Computed values

compound  space group  system  theory  remark  formation energy [eV]
Mg₁₅Si  P6̄m2, No. 187  neutral magnesium vacancy defect (site 2 of 5), 48-atom supercell, Si-rich conditions  PBEsol  -  0.8
Nb₂RuPd₅  Pbam, No. 55  neutral interstitial oxygen atom, supercell size: 32 atoms, reference: pure elements  MACE-MPA-0 (machine-learned potential)  -  -0.5
Pd6Au2Ag  C2/m  neutral Ag vacancy, 36-atom cell, from the pure elements  N12  doubtful: it includes the strain energy of another functional's geometry  1.7
Au₁₀Zn₂Bi  P1̄, No. 2  neutral interstitial carbon atom, supercell size: 26 atoms, reference: pure elements  PBEsol  -  3.3